DFT results

Q: What does DFT (r2SCAN) give for an ordered alloy with Al on 1 of 16 Cu sites in Cu (Fm-3m) (neutral Cu15Al cell of symmetry Im-3m, in tension along [110], other stresses relaxed)?
A: The elastic strain energy per atom under a tensile strain of 8.1% is 20.4 meV/atom, the elastic strain energy per atom under a tensile strain of 8.8% is 22.4 meV/atom and the elastic strain energy per atom under a tensile strain of 10% is 26.0 meV/atom.

Task: estimate the harmonic transition-state theory on rev-vdW-DF2 result for the surface reaction CH$_3$CH$_2$CCHCHCHCH_ads → CH$_3$CH$_2$CCHCCHCH_ads + H_ads on CoSi$_2$(110), Co/Si termination (remark: this method missed its lab check on barriers).
Answer: log10 k$_{fwd}$ (s⁻¹) at 200 °C 9.8, log10 k$_{fwd}$ (s⁻¹) at 300 °C 10.5, log10 k$_{fwd}$ (s⁻¹) at 400 °C 11.0 and common logarithm of the rate constant of the back reaction in s⁻¹ per site, at 300 °C and unit coverages 2.8